Calculated properties

Calculations on thermal atomic layer deposition of Mo on Mo(110) from MoBr4 and SiH(CH3)3, with MoBr4 dosed first (doses: 10 Pa for 2 s then 100 Pa for 10 s, with 5 s purges) with a mean-field microkinetic model on RPBE//rev-vdW-DF2 (worse than guessing on published processes) (remark: this model missed its lab check; saturation is unsure, as dense layers rebuild the surface; no growth of Mo, with solid C favoured; that may be false, as this functional puts deposition too far uphill) yield a net per-cycle Mo growth at 400 °C of 0.0056 atoms/nm².